[PBEsol] AgAlCu (I4mm): density of states within about 0.2 eV of the Fermi level = 0.225 states/eV per atom, mean Fermi velocity = 10.98 10⁵ m/s
[r²SCAN+rVV10] Mg2ZrFeRh4 (P4/mmm), In substituting for Mg (site 2 of 2), 1 in 8: density of states within about 0.4 eV of the Fermi level = 0.236 states/eV per atom, spin polarisation near the Fermi level = 4.49 %, net spin moment of the cell = 17.51 μB, largest spin moment on one atom = 3.513 μB
[PBEsol] ordered PbSe0.5Te0.5 (Pmn2_1), (100) facet, 11.1 Å film: electron affinity = 4.1 eV
[PBEsol] Fe2MnNi (P-6m2), (11-20) facet, 6.1 Å film (remark: doubtful): density of states within about 0.2 eV of the Fermi level = 1.220 states/eV per atom, spin polarisation near the Fermi level = -15.07 %, largest spin moment on one atom = 2.707 μB
[r2SCAN] MgZn5S3Te3 (P3m1), As substituting for S (site 1 of 3), 1 in 9: substitution energy = 1.9 eV
[PBEsol] ordered In0.25Al0.75Sb (Cm): lattice constant a = 7.621 Å, lattice constant b = 4.420 Å, lattice constant c = 14.52 Å, density = 4.634 g/cm³, mean distance to the nearest neighbour = 2.690 Å, mean distance from In to its 4 nearest neighbours = 2.776 Å
[r2SCAN] Na6O9S2 (I4/mmm), point defect Va_S^{×}, 34-atom cell: net spin moment of the cell = 6.001 μB, largest spin moment on one atom = 1.273 μB
[PET-OMat-S (machine-learned potential)] PtPdNi2Si2 (P4mm): shear modulus (Hill average) = 63.16 GPa, Young's modulus (Hill average) = 171.0 GPa, elastic constant C11 = 236.6 GPa, elastic constant C12 = 172.3 GPa, elastic constant C13 = 150.7 GPa, elastic constant C33 = 344.6 GPa
[PBEsol] Ru6Pt (R-3m): bulk modulus = 332 GPa
[r2SCAN] Ca4Ga8GeSn3 (I4/mmm): energy of formation = -0.3 eV per atom
[OFR2] Cu2V (P6/mmm), (10-10) facet, 10.7 Å film: work function = 5.1 eV
[HSE06] LiMnPO4 (Cmcm), Al substituting for Mn, 1 in 4 (remark: not the ground state): calculated widest gap near the Fermi level = 2.663 eV, calculated gap between filled and empty levels = 0.284 eV, net spin moment of the cell = 14 μB, largest spin moment on one atom = 4.415 μB
[r²SCAN+D3(BJ)] SSeSn (P6_3mc), sheet, 3 layers: hole mass (harmonic mean over directions) = 0.422 m_e
[HSE06] NbO5V (P4/nmm): energy of formation = -2.6 eV per atom
[PBEsol] Al2GaPt4Y (R-3m), point defect Zn_Ga, 1 in 4: density of states within about 0.4 eV of the Fermi level = 0.278 states/eV per atom
[LDA] Pb3S2Se (C2/c) (remark: doubtful): mean electron mass = 0.13 electron masses